Simulation summary

SiH$_{2}$(OH)-SiH$_{2}$SiH$_{3}$(aq), starting structure, before any attack on the bond at the dash by ωB97M-V/SMD//B3LYP-D4 => Si–Si(leaving group) Wiberg bond index 0.96, central Si atomic charge (IAO) 0.89 e, IAO charge q(Si) of the leaving atom 0.15 e, E$_{HOMO}$ -9.560 eV, LUMO energy level (E$_{LUMO}$, potentially a diffuse state) 0.748 eV
the first transition state in the aqueous oxidation of the Si-Si bond of Si(SiH3)(OH)2-SiH3 (a cluster model of silicon) by H2O2 with H3O⁺, 3 further explicit waters, etchant at 1 mol/L, its parts already together, multistep oxidation; at this point: Si-O forms and H transfer by ωB97M-V/SMD//B3LYP-D4 => Si–Si(leaving group) Wiberg bond index 0.94, central Si atomic charge (IAO) 1.00 e, IAO charge q(Si) of the leaving atom 0.37 e, Wiberg bond index of the forming Si–O bond 0.40
first transition state in the aqueous cleavage of the Si-Si bond of Si(AsH2)(SiH3)(OH)-SiH3 (a cluster model of silicon with arsenic) by water, 3 further explicit waters, in pure water, direct path with no adduct; at this point: Si-O forms, Si-Si breaks and H transfer by ωB97M-V/SMD//B3LYP-D4 => Si–Si(leaving group) Wiberg bond index 0.18, central Si atomic charge (IAO) 1.10 e, IAO charge q(Si) of the leaving atom -0.26 e, Wiberg bond index of the forming Si–O bond 0.65
the second transition state in the aqueous oxidation of the Si-Si bond of SiH(OH)-SiH2 in the ring SiH(OH)(SiH2)3 (a cluster model of amorphous silicon) by HO2⁻, 3 further explicit waters, etchant at 1 mol/L, multistep oxidation; at this point: Si-O forms, Si-Si breaks, O-O breaks and H transfer by ωB97M-V/SMD//B3LYP-D4 => Si–Si(leaving group) Wiberg bond index 0.63, central Si atomic charge (IAO) 0.94 e, IAO charge q(Si) of the leaving atom 0.07 e
second intermediate in the aqueous cleavage of the Si-Si bond of SiHF-Si on an edge of a ten-atom cage cut from silicon and capped with H, as on a (100) face (a cluster model of silicon) by F⁻, 3 further explicit waters, etchant at 1 mol/L, associative path; at this point: with the bond broken and a new group on the center by ωB97M-V/SMD//B3LYP-D4 => Si–Si(leaving group) Wiberg bond index 0.04, central Si atomic charge (IAO) 1.32 e, IAO charge q(Si) of the leaving atom -0.37 e
the first intermediate in the aqueous cleavage of the Si-Si bond of SiH(OSiH3)(SiH3)-SiH3 (a cluster model of silicon's native oxide) by F⁻, 3 further explicit waters, etchant at 1 mol/L, associative path; at this point: adduct by ωB97M-V/SMD//B3LYP-D4 => Si–Si(leaving group) Wiberg bond index 0.96, central Si atomic charge (IAO) 0.69 e, IAO charge q(Si) of the leaving atom 0.36 e, Wiberg bond order of the new Si–F bond 0.14
second transition state in the aqueous cleavage of the Si-Si bond of Si(SiH3)2(OH)-SiH3 (a cluster model of silicon) by HF2⁻ with NH4⁺, 3 further explicit waters, etchant at 1 mol/L, its parts already together, associative path; at this point: Si-Si breaks and H transfer by ωB97M-V/SMD//B3LYP-D4 => Si–Si(leaving group) Wiberg bond index 0.07, central Si atomic charge (IAO) 1.10 e, IAO charge q(Si) of the leaving atom -0.24 e
second transition state in the aqueous cleavage of the Si-Si bond of Si(SiH3)(PH2)(OH)-SiH3 (a cluster model of silicon with phosphorus) by HF, 3 further explicit waters, etchant at 1 mol/L, associative path; at this point: Si-Si breaks and 2 H transfers by ωB97M-V/SMD//B3LYP-D4 => Si–Si(leaving group) Wiberg bond index 0.13, central Si atomic charge (IAO) 1.20 e, IAO charge q(Si) of the leaving atom -0.25 e
first transition state in the aqueous cleavage of the Si-Si bond of SiH(OH)-Si on an edge of a ten-atom cage cut from silicon and capped with H, as on a (100) face (a cluster model of silicon) by water, 3 further explicit waters, in pure water, direct path with no adduct; at this point: Si-O forms, Si-Si breaks and 2 H transfers by ωB97M-V/SMD//B3LYP-D4 => Si–Si(leaving group) Wiberg bond index 0.19, central Si atomic charge (IAO) 1.18 e, IAO charge q(Si) of the leaving atom -0.39 e, Wiberg bond index of the forming Si–O bond 0.66
the intermediate in the aqueous oxidation of the Si-Si bond of Si(AsH2)(SiH3)(OH)-SiH3 (a cluster model of silicon with arsenic) by peracetic acid, 3 further explicit waters, etchant at 1 mol/L, multistep oxidation; at this point: adduct by ωB97M-V/SMD//B3LYP-D4 => Si–Si(leaving group) Wiberg bond index 0.90, central Si atomic charge (IAO) 0.81 e, IAO charge q(Si) of the leaving atom 0.33 e
first transition state in the aqueous cleavage of the Si-Si bond of Si(SiH3)2(OH)-SiH3 (a cluster model of silicon) by F⁻, no further explicit waters, etchant at 1 mol/L, associative path; at this point: Si-F forms by ωB97M-V/SMD//B3LYP-D4 => Si–Si(leaving group) Wiberg bond index 0.94, central Si atomic charge (IAO) 0.62 e, IAO charge q(Si) of the leaving atom 0.36 e, Wiberg bond index of the forming Si–F bond 0.12
second transition state in the aqueous oxidation of the Si-Si bond of Si(SiH3)2(OH)-SiH3 (a cluster model of silicon) by HO2⁻, 3 further explicit waters, etchant at 1 mol/L, multistep oxidation; at this point: Si-O forms, Si-Si breaks, O-O breaks and H transfer by ωB97M-V/SMD//B3LYP-D4 => Si–Si(leaving group) Wiberg bond index 0.64, central Si atomic charge (IAO) 0.81 e, IAO charge q(Si) of the leaving atom 0.24 e
intermediate in the aqueous cleavage of the Si-Si bond of Si(SiH3)3-SiH3 (a cluster model of silicon) by HF2⁻, 3 further explicit waters, etchant at 1 mol/L, associative path; at this point: adduct by ωB97M-V/SMD//B3LYP-D4 => Si–Si(leaving group) Wiberg bond index 0.97, central Si atomic charge (IAO) 0.14 e, IAO charge q(Si) of the leaving atom 0.39 e, Wiberg bond order of the new Si–F bond 0.21
aqueous SiH2-SiH2 in the ring SiH2(SiH2)4, before any attack on the bond shown by the dash by ωB97M-V/SMD//B3LYP-D4 => Si–Si(leaving group) Wiberg bond index 1, central Si atomic charge (IAO) 0.21 e, IAO charge q(Si) of the leaving atom 0.22 e, E$_{HOMO}$ -9.359 eV, LUMO energy level (E$_{LUMO}$, potentially a diffuse state) 0.738 eV
the first transition state in the aqueous oxidation of the Si-Si bond of Si(SiH3)(OH)F-SiH3 (a cluster model of silicon) by peracetic acid, 3 further explicit waters, etchant at 1 mol/L, multistep oxidation; at this point: Si-O forms and H transfer by ωB97M-V/SMD//B3LYP-D4 => Si–Si(leaving group) Wiberg bond index 0.93, central Si atomic charge (IAO) 1.10 e, IAO charge q(Si) of the leaving atom 0.33 e, Wiberg bond index of the forming Si–O bond 0.26
the first transition state in the aqueous oxidation of the Si-Si bond of SiF3-SiH3 (a cluster model of silicon) by peracetic acid, 3 further explicit waters, etchant at 1 mol/L, multistep oxidation; at this point: Si-O forms and H transfer by ωB97M-V/SMD//B3LYP-D4 => Si–Si(leaving group) Wiberg bond index 0.92, central Si atomic charge (IAO) 1.64 e, IAO charge q(Si) of the leaving atom 0.33 e, Wiberg bond index of the forming Si–O bond 0.27
first transition state in the aqueous cleavage of the Si-Si bond of Si(OH)3-SiH3 (a cluster model of silicon) by HF with HCl, 3 further explicit waters, etchant at 1 mol/L, its parts already together, associative path; at this point: Si-F forms and H transfer by ωB97M-V/SMD//B3LYP-D4 => Si–Si(leaving group) Wiberg bond index 0.91, central Si atomic charge (IAO) 1.51 e, IAO charge q(Si) of the leaving atom 0.35 e, Wiberg bond index of the forming Si–F bond 0.19
transition state in the aqueous cleavage of the Si-Si bond of Si(OH)3-SiH3 (a cluster model of silicon) by HF, no further explicit waters, etchant at 1 mol/L, direct path with no adduct; at this point: Si-F forms, Si-Si breaks and H transfer by ωB97M-V/SMD//B3LYP-D4 => Si–Si(leaving group) Wiberg bond index 0.36, central Si atomic charge (IAO) 1.77 e, IAO charge q(Si) of the leaving atom 0.51 e, Wiberg bond index of the forming Si–F bond 0.15
the second transition state in the aqueous cleavage of the Si-Si bond of Si(GeH3)2(OH)-SiH3 (a cluster model of SiGe) by HF2⁻, 3 further explicit waters, etchant at 1 mol/L, associative path; at this point: Si-Si breaks by ωB97M-V/SMD//B3LYP-D4 => Si–Si(leaving group) Wiberg bond index 0.18, central Si atomic charge (IAO) 1.12 e, IAO charge q(Si) of the leaving atom -0.25 e
the intermediate in the aqueous cleavage of the Si-Si bond of Si(OH)3-SiH3 (a cluster model of silicon) by H2F3⁻, 3 further explicit waters, etchant at 1 mol/L, associative path; at this point: adduct by ωB97M-V/SMD//B3LYP-D4 => Si–Si(leaving group) Wiberg bond index 0.86, central Si atomic charge (IAO) 1.56 e, IAO charge q(Si) of the leaving atom 0.25 e, Wiberg bond order of the new Si–F bond 0.45
first transition state in the aqueous oxidation of the Si-Si bond of SiH2(OH)-SiH2CH3 (a cluster model of carbon-doped silicon) by peracetic acid, 3 further explicit waters, etchant at 1 mol/L, multistep oxidation; at this point: Si-O forms and 2 H transfers by ωB97M-V/SMD//B3LYP-D4 => Si–Si(leaving group) Wiberg bond index 0.95, central Si atomic charge (IAO) 0.83 e, IAO charge q(Si) of the leaving atom 0.58 e, Wiberg bond index of the forming Si–O bond 0.35
intermediate in the aqueous oxidation of the Si-Si bond of SiH2-Si on an edge of a ten-atom cage cut from silicon and capped with H, as on a (100) face (a cluster model of silicon) by HO2⁻, 3 further explicit waters, etchant at 1 mol/L, multistep oxidation; at this point: adduct by ωB97M-V/SMD//B3LYP-D4 => Si–Si(leaving group) Wiberg bond index 0.91, central Si atomic charge (IAO) 0.57 e, IAO charge q(Si) of the leaving atom -0.01 e, Wiberg bond order of the new Si–O bond 0.41
first transition state in the aqueous oxidation of the Si-Si bond of SiH(OH)-SiH2 in the ring SiH(OH)(SiH2)4 (a cluster model of amorphous silicon) by HO2⁻, 3 further explicit waters, etchant at 1 mol/L, multistep oxidation; at this point: Si-O forms by ωB97M-V/SMD//B3LYP-D4 => Si–Si(leaving group) Wiberg bond index 0.92, central Si atomic charge (IAO) 0.77 e, IAO charge q(Si) of the leaving atom 0.16 e, Wiberg bond index of the forming Si–O bond 0.20
the first transition state in the aqueous oxidation of the Si-Si bond of Si(SiH3)(OH)F-SiH3 (a cluster model of silicon) by HO2⁻, 3 further explicit waters, etchant at 1 mol/L, multistep oxidation; at this point: Si-O forms and 2 H transfers by ωB97M-V/SMD//B3LYP-D4 => Si–Si(leaving group) Wiberg bond index 0.92, central Si atomic charge (IAO) 1.14 e, IAO charge q(Si) of the leaving atom 0.34 e, Wiberg bond index of the forming Si–O bond 0.10